DFT results

With PBEsol + spin-orbit coupling, we obtain for Ta₄Nb in I4/m a temperature coefficient of resistance (TCR) at 300 K of 0.35 % per K, a volume resistivity at 77 K of 3.5 μΩ cm, a lowest 8 nm nanowire resistivity among the three axes at 300 K of 22 μΩ cm, a current-weighted electron mean free path at 300 K of 2.7 nm, a Drude relaxation time at 300 K of 4.4 fs and a Wiedemann–Franz electronic thermal conductivity at 300 K of 38 W m⁻¹ K⁻¹.

With r²SCAN, we obtain for Tb₂Au₂In in P4/mbm a temperature coefficient of resistance (TCR) at 300 K of 0.34 % per K, a volume resistivity at 77 K of 12 μΩ cm, a lowest 8 nm nanowire resistivity among the three axes at 300 K of 38 μΩ cm, a current-weighted electron mean free path at 300 K of 3.9 nm, a Drude relaxation time at 300 K of 6.4 fs and a Wiedemann–Franz electronic thermal conductivity at 300 K of 14 W m⁻¹ K⁻¹.

Calculations on Zr4GaN2 in Cmcm with r²SCAN yield a temperature coefficient of resistance (TCR) at 300 K of 0.40 % per K, a volume resistivity at 77 K of 4.5 μΩ cm, a lowest 8 nm nanowire resistivity among the three axes at 300 K of 28 μΩ cm, a current-weighted electron mean free path at 300 K of 6.2 nm, a Drude relaxation time at 300 K of 12 fs and a Wiedemann–Franz electronic thermal conductivity at 300 K of 19 W m⁻¹ K⁻¹.

With r²SCAN, we obtain for CaPtSi in P213 a temperature coefficient of resistance (TCR) at 300 K of 0.37 % per K, a volume resistivity at 77 K of 4.4 μΩ cm, a lowest 8 nm nanowire resistivity among the three axes at 300 K of 58 μΩ cm, a current-weighted electron mean free path at 300 K of 14 nm, a Drude relaxation time at 300 K of 22 fs and a Wiedemann–Franz electronic thermal conductivity at 300 K of 27 W m⁻¹ K⁻¹.